| Crystal | Case | Functional | Remark | C_Q(¹⁷O) [MHz] |
|---|---|---|---|---|
| non-crystalline InGaZnO4 | O atom (bonded to 1 In, 1 Ga and 1 Zn; 2.59 Å from the defect) at an O vacancy holding one H (charge +1; as H on metal; the missing O was bonded to 2 Ga and 1 Zn; nearest metals Ga at 1.8 Å, Zn at 2.0 Å, Ga at 2.8 Å, In at 2.9 Å and In at 3.4 Å) | HSE06 on r²SCAN geometries | such values missed their lab check; a learned potential made the glass; includes a lasting rearrangement of the glass | 5.37 |